Calculated properties

Task: estimate the DFT (r2SCAN) result for an O atom (bonded to 2 Ga and 1 Zn; 3.41 Å from the defect) at interstitial H (charge -1; as a hydroxyl; nearest metals Zn at 2.3 Å, In at 2.5 Å, In at 2.6 Å, In at 3.0 Å and Ga at 3.5 Å) in a-InGaZnO4 at a low density of 5.53 g/cm³ (remark: not checked against measurements; a learned potential made the glass; metals trap two of the electrons, and in HSE06 such forms are almost never as stable as charge +1; includes a lasting rearrangement of the glass; without the cell's charged background, about 0.2 eV higher per unit of positive charge; with the core hole its sign may differ).
Answer: initial-state O 1s binding-energy shift (relative to its element's mean in the defect-free film) 0.11 eV and initial-state O 1s binding-energy shift (relative to the same atom without the defect) -0.04 eV